{"formula": "ZnCr2GeO6", "sg": "#146", "xc": "DFT (PBEsol)", "largest atomic spin magnetic moment [Bohr magnetons]": 2.559}
{"formula": "Cd4ZnSe4Te", "sg": "C2", "xc": "hybrid DFT (HSE06)", "theoretical bandgap energy [eV]": 1.35}
{"formula": "Hf3Ge", "sg": "#1", "case": "point defect Si_Ge, 1 out of 8", "xc": "DFT (PBEsol)", "electronic density of states near the Fermi level (within about 0.4 eV) [states/eV per atom]": 0.861}
{"formula": "TaWN", "sg": "P4/nmm", "xc": "DFT (PBEsol)", "electronic density of states near the Fermi level (within about 0.4 eV) [states/eV per atom]": 0.237}
{"formula": "HfRuPdGa", "sg": "#119", "case": "point defect Vac_Ga^0, pure-element reservoirs, 32-atom supercell", "xc": "hybrid DFT (HSE06)", "remark": "doubtful: it includes the strain energy of another functional's geometry", "formation energy [eV]": 3.14}
{"formula": "CuPt3Co4O8", "sg": "R-3m", "xc": "OFR2", "remark": "doubtful: it includes the strain energy of another functional's geometry", "PtCoO2–CuCoO2 mixing energy (R-3m endmembers as reference) [meV/atom]": 9.478}
{"formula": "wolframite-type scandium tantalate", "case": "point defect Nb_Ta, 1 out of 4", "xc": "DFT (r2SCAN)", "remark": "doubtful", "substitution energy E_sub [eV]": 0.71}
{"formula": "ordered Sc0.5Al0.25In0.25N", "sg": "#6", "xc": "DFT (PBEsol)", "formation energy from the elements [eV atom⁻¹]": -1.21}
{"formula": "W3MoS5Te3", "sg": "Pm", "case": "neutral S vacancy (site 2 of 5), 24-atom cell", "xc": "hybrid DFT (HSE06)", "remark": "doubtful", "net spin magnetic moment per cell [Bohr magnetons]": 0.500, "largest atomic spin magnetic moment [Bohr magnetons]": 0.285}
{"formula": "BaCa2Ti3F18", "sg": "#71", "xc": "BEEF-vdW", "remark": "doubtful: it includes the strain energy of another functional's geometry", "formation energy from the elements [eV atom⁻¹]": -3.74}
{"formula": "L12 Pt3Ag", "sg": "#221", "case": "point defect Fe_Pt, 1 out of 24", "xc": "DFT (r2SCAN)", "a-axis length [angstrom]": 3.967, "average bond length at the dopant site (12 nearest neighbors) [angstrom]": 2.770, "change in average atomic volume [%]": -0.337}
{"formula": "Sr2TaNO3", "sg": "#63", "case": "point defect P_N, x_P = 25%", "xc": "DD-r2SCANH", "theoretical largest energy gap near the Fermi level [eV]": 1.888, "theoretical highest occupied to lowest unoccupied eigenvalue gap [eV]": 1.888}
{"formula": "Pd3Au4Cu", "sg": "#12", "xc": "HISS", "remark": "doubtful: the average over energy may be far from the value at the Fermi level itself, and can even change the other way", "electronic density of states near the Fermi level (within about 0.4 eV) [states/eV per atom]": 0.221}
{"formula": "K2NbCl6 (potassium hexachloroniobate(IV))", "sg": "#164", "case": "(10-10) face, thickness t = 11.9 Å", "xc": "DFT (r2SCAN)", "average distance from each atom to its closest neighbor [angstrom]": 2.600, "film thickness (nucleus to nucleus) [angstrom]": 9.912, "shortest interatomic distance [angstrom]": 2.388}
{"formula": "NbV6Mo2", "case": "(001)-oriented slab, slab thickness of about 9 Å, surface indexed in the ordered cell", "xc": "hybrid DFT (HSE06)", "theoretical bandgap energy [eV]": 0.00}
{"formula": "Co2AlSi2", "sg": "P-3m1", "case": "Nb substituting for Al, 1 in 6", "xc": "r2SCAN+rVV10", "electronic density of states near the Fermi level (within about 0.4 eV) [states/eV per atom]": 0.282}